DFT results

When Ni3In2Sb2 (C2/m) (+3% biaxial strain in the (001) plane) is calculated with DFT-r2SCAN, the density of electronic states g(E) within roughly 0.2 eV on either side of the Fermi level is 0.337 states/eV per atom, the ΔE vs. the undeformed cell is 13.78 meV per atom and the mean biaxial stress (tension positive) is 4.233 GPa.
We ran DFT-PBE on PrOCl (#129) ((001) in-plane biaxial strain of +1.5%) and found that its density of electronic states g(E) within roughly 0.2 eV on either side of the Fermi level is 3.934 states/eV per atom, its electron spin polarization in an energy window around EF is 100 % and its largest on-site spin moment is 1.955 Bohr magnetons.